Calculated properties

Crystal	Space group	Method	Remark	Result
Zr2TiNb	P4/mmm	r²SCAN	The state that began with all its spins parallel has moments of quite other sizes, and lies 71 meV per spin above this order in r2SCAN, which is far less than in the model. So its spins don't follow the model, and none of these values can be relied on	Neel temperature 613 K; Curie Weiss temperature -317 K; slowest magnon speed 35 km/s
Y-Fe-Ga compound YFeGa₅	P4/mmm, tetragonal	r²SCAN	-	Neel temperature 890 K; mean field temperature 1070 K; Curie Weiss temperature -501 K; magnon bandwidth 360 meV; fastest magnon speed 180 km/s
Ta-Co-Ni-Pt compound TaCoNiPt	Pmmm, orthorhombic	r²SCAN	The state that began with all its spins parallel has lost its moments, and lies 11 meV per spin above this order in r2SCAN, which is far less than parallel spins do in the model. So its spins don't follow the model, and none of these values can be relied on	Neel temperature 136 K; mean field temperature 189 K; magnon bandwidth 159 meV; slowest magnon speed 51 km/s
YCoSi (yttrium cobalt silicide)	Pnma, orthorhombic	r²SCAN	-	Neel temperature 196 K
Mg₂CrTa₂O₈ (magnesium chromium tantalum oxide)	P1̄, triclinic	r²SCAN	-	Neel temperature 12 K; mean field temperature 143 K; Curie Weiss temperature -149 K; magnon bandwidth 15 meV; fastest magnon speed 5.9 km/s; slowest magnon speed 0.10 km/s
Li₂FeO₃ (lithium iron oxide)	C2/m, monoclinic	r²SCAN	-	Neel temperature 184 K; mean field temperature 375 K; Curie Weiss temperature -407 K; magnon bandwidth 51 meV; fastest magnon speed 18 km/s
V-Fe-Pt compound V₆FePt	Pm3̄, cubic	r²SCAN	-	Neel temperature 158 K; mean field temperature 233 K
Ni-Ir-Cu compound Ni₂IrCu	P4/mmm, tetragonal	r²SCAN	-	Neel temperature 340 K
SrCaMn₂O₆ (strontium calcium manganese oxide)	Pmc2₁, orthorhombic	r²SCAN	-	Neel temperature 100 K; mean field temperature 165 K; Curie Weiss temperature -248 K; magnon bandwidth 32 meV; fastest magnon speed 10 km/s; slowest magnon speed 6.8 km/s
CaRu2O6	Pnma	r²SCAN	-	Neel temperature 345 K; mean field temperature 554 K; magnon bandwidth 131 meV; fastest magnon speed 41 km/s
BaMnPF	P4/nmm, tetragonal	r²SCAN	-	Neel temperature 229 K; mean field temperature 1070 K; magnon bandwidth 126 meV; fastest magnon speed 32 km/s
Cu₂VO₅ (copper vanadium oxide)	Pnnm, orthorhombic	r²SCAN	-	Neel temperature 41 K; magnon bandwidth 94 meV; fastest magnon speed 49 km/s
Sr₃FeTa₂O₉ (strontium iron tantalum oxide)	C2/m, monoclinic	r²SCAN+U	-	Neel temperature 0.51 K
Rb₂NiO₂ (rubidium nickel oxide)	I4/mmm, tetragonal	r²SCAN+U	-	Neel temperature 1.1 K
Fe-Ir-Al compound FeIrAl₂	Fm3̄m, cubic	r²SCAN	-	Neel temperature 320 K; mean field temperature 396 K; Curie Weiss temperature 20 K; fastest magnon speed 97 km/s
AgCrGeSe₃	Cmcm, orthorhombic	r²SCAN	-	Neel temperature 50 K; mean field temperature 121 K; Curie Weiss temperature 55 K; magnon bandwidth 43 meV; fastest magnon speed 4.4 km/s; slowest magnon speed 1.7 km/s
ZnMnSnO₄ (zinc manganese tin oxide)	P4₁22, tetragonal	r²SCAN	-	Neel temperature 62 K; mean field temperature 196 K; Curie Weiss temperature -195 K; magnon bandwidth 20 meV; fastest magnon speed 6.6 km/s; slowest magnon speed 3.3 km/s
Y₂Co₂B₂CN	P4mm, tetragonal	r²SCAN	-	Neel temperature 248 K; fastest magnon speed 59 km/s
V₂PtGe (vanadium platinum germanide)	P4/mmm, tetragonal	r²SCAN	The state that began with all its spins parallel has lost its moments, and lies 148 meV per spin above this order in r2SCAN, which is far less than parallel spins do in the model. So its spins don't follow the model, and none of these values can be relied on	Neel temperature 818 K
KSrRhO3	C2/m	r²SCAN	-	Neel temperature 101 K
CoGaAlS₄ (cobalt gallium aluminum sulfide)	P4₁22, tetragonal	r²SCAN	-	Neel temperature 64 K; mean field temperature 94 K; Curie Weiss temperature -103 K; magnon bandwidth 17 meV; fastest magnon speed 8.8 km/s; slowest magnon speed 5.0 km/s
RaMnSbF	P4/nmm, tetragonal	r²SCAN	-	Neel temperature 187 K; mean field temperature 737 K; magnon bandwidth 82 meV; fastest magnon speed 24 km/s
La3Mg3Co2	C2/m	r²SCAN	-	Neel temperature 140 K; magnon bandwidth 563 meV; fastest magnon speed 43 km/s; slowest magnon speed 16 km/s
LiY₅Mo₂O₁₂ (lithium yttrium molybdenum oxide)	Cm, monoclinic	r²SCAN	-	Neel temperature 9.3 K; mean field temperature 167 K; Curie Weiss temperature -115 K